crystal; symmetry; system; measured; method; remark; magnetic moment per atom [μB/atom]
Ba1 O6 Ru1 Sr1 Ti1; F-43m; -; -; PBEsol+SOC; -; 0.20
Co1 Cu2 (001) surface; P2/m; slab thickness = 12.3 Å; -; HSE06; -; 0.66
Ba3Fe2SnO9; P-3m1; -; -; PBEsol; -; 0.53
Fe1 Mn2 Sn1 (110) surface; F-43m; slab thickness = 8.4 Å; -; LDA; -; 2.43
Cl1 Co1 H1 O1 (11-20) surface; P6_3mc; slab thickness = 6.6 Å; -; PBEsol; -; 0.75
Ga4 Mn3 O12 Y1; Im-3; -; -; r2SCAN; not the ground state; 0.60
EuOBr; P4/nmm; (100) surface, 9.9 Å film; -; HSE06; -; 2.00
CoNiCu4; R-3m; -; -; PBEsol; -; 0.25
Ni1 O4 Zn3; Cmmm; -; -; r2SCANh; not the ground state; 0.25
Co3 Si1; Pmmn; -; -; r2SCAN; -; 1.00
Br2 Cl4 Cs2 Ir1 (100) surface; I4/mmm; slab thickness = 3.7 Å; -; r2SCAN+SOC; doubtful; 0.01
CoPt2Cu; -; (110) film, about 8 Å thick, with Ir for the outermost Co; -; PBEsol; -; 0.50
ReCr2O6; P42/mnm; -; -; HSE06; -; 0.78
Cu1 Mn4 Ti5 (110) surface; P4/mmm; slab thickness = 6.3 Å; -; r2SCAN; doubtful; 0.55
Co1 Ru4; -; (0001)-oriented slab, approximately 11 Å thick, {111} in cubic notation, with iridium replacing the outermost ruthenium; -; HSE06; -; 0.74
Pd3 V1 (111) surface; Pm-3m; slab thickness = 8.9 Å; -; BEEF-vdW; -; 0.35
Fe1 Nb2 Ta3 (100) surface; Cmmm; slab thickness = 9.0 Å; -; r2SCAN+rVV10; -; 0.20
Ce1 Cl1 Te1; P4/nmm; -; -; PBEsol+SOC; -; 0.30
Co4 Fe3 Ge2; P-3m1; -; -; r2SCAN; -; 1.62
Co2 Fe3 Ni1 Pt4 (110) surface; Pmm2; slab thickness = 8.6 Å; -; HSE12s; -; 1.73
TiCo2Si; -; (110) film, about 8 Å thick, with Rh for the outermost Co; -; HSEsol; doubtful; 0.32
plutonium monotelluride (PuTe); Fm-3m; (110) surface plane, slab thickness = 4.3 Å; -; PBEsol+SOC; -; 2.85
Heusler TiCo2Al; Fm-3m; -; saturation moment per atom = 0.185 μB (L2_1 Heusler); r2SCAN; -; 0.25
Cs2TlRuF6; Fm-3m; -; -; PBEsol; -; 0.10
B1 Fe1 Sr1 (100) surface; P4/nmm; slab thickness = 7.4 Å; -; optB88-vdW; -; 0.18
Co1 Mn3 Si1 (001) surface; P2_13; slab thickness = 6.0 Å; -; HSE06; -; 2.60
Co1 In1 Sc2; P4/mmm; -; -; vdW-DF2; -; 0.16
Br6 Cu2 Mo1; R-3; two-dimensional crystal, thickness 1 layer; -; PBEsol+SOC; -; 0.22
Co4 Mn1 Ni2; Cm; -; -; MGGAC; -; 1.67
B4 Cr2 Mn1; Immm; -; -; PBEsol; -; 0.17
Bi1 O6 Pb2 Ru1; -; (001)-oriented slab, approximately 8 Å thick, indexed in the ordered unit cell, with Sn on the outermost Pb sites; -; r2SCAN; -; 0.30
Sr3MnNi2O9; P-3m1; -; -; vdW-DF2; -; 0.19